First-principles data

formula & symmetry & system & functional & result \\
\hline
ScNi2AsO6 & R3 & - & PBEsol+DMFT & largest paramagnetic-state d-shell local moment at long times 1.869 μ_B; highest instantaneous on-site magnetic moment of the d electrons 1.912 μ_B \\
Mg4In3(001) surface & Immm & 11.1 Å thick & r²SCAN & mean NN distance 3.090 Å; separation of the film's two opposite outermost atomic planes 9.338 Å; shortest nearest-neighbor distance 3.067 Å \\
SrGaSi & P-6m2 & Ge substitutional on Ga (Ge(Ga)), on 1 of 8 sublattice sites & r²SCAN & electronic density of states near the Fermi level (within about 0.4 eV) 0.357 states/eV per atom \\
Sr3Al2Sn2(100) surface & Immm & 6.7 Å thick & r²SCAN & γ_surf 0.90 J m-2 \\